Compound	System	Functional	Remark	Result
second transition state of attack by aqueous HF with H<sub>3</sub>O⁺ on the TiO<sub>2</sub> model cluster Ti(OH)F<sub>2</sub>-OTi(OH)<sub>3</sub> (Ti–O cleavage pathway)	3 further explicit waters, etchant at 1 mol/L, its parts already together, a path on which the metal first binds the new group; at this point: 2 H transfers	B3LYP-D4/C-PCM	-	Ti-O distance (bond to the leaving group) 1.958 Å; magnitude of the imaginary frequency 726 cm-1
otherwise clean Si(001)-2×1	reaction CH3* + H* → CH4(g) (recombinative desorption) at facing atoms of two dimer rows (Ge-CH3 and Ge-H), 2.36 nm² cell	r2SCAN+rVV10	not checked against measurements; a bare dimer is flat rather than buckled in some state; a state with two lone dangling bonds may have a lower, spin-polarized form	reaction energy (to the separated products) 0.81 eV
the gas-phase dissociative ionization e⁻ + Mg(NH2)(NHtBu) → Mg(NHtBu)⁺ (rearranged) + NH2 + 2 e⁻	-	PBE0-D3(BJ)//ωB97X-D3(BJ)	not checked against measurements	thermochemical threshold energy at 0 K 10.07 eV
an α-In2Se3-type monolayer of Ga2SeTe2 (Se-Ga-Te-Ga-Te from the bottom)	the polar form is the one with its fourfold metal below, in the reversed form with its fourfold metal above, on the polar form's lattice	HSE06 on r2SCAN+rVV10 geometries	not checked against measurements; the polar form is unstable	energy relative to the polar form 36.00 meV per 5-atom cell; electrostatic potential step (vacuum above minus below) 1.382 V